ordered Hf0.5Zr0.5F4 (P2)
functional: PBE+D3(BJ)
calculated minimum vertical band gap: 5.830 eV

stannite Cu2CdSnTe4
functional: hybrid DFT (HSE06)
calculated minimum vertical band gap: 0.622 eV

wurtzite AlP (P63mc)
functional: PBE0@PBE
calculated minimum vertical band gap: 3.866 eV
experimental value: AlP (F-43m): smallest direct gap 3.6 eV (298 K)

GeSi5C6 (P3m1), under uniaxial strain of -3% in the [11-20] direction
functional: HSE06@PBE
calculated minimum vertical band gap: 3.976 eV